At the DD-RSH-CAM level, interstitial Pd in alpha-SnO in P4/nmm shows a nearest-neighbour Pd–Sn distance, charge state 0 of 2.49 Å.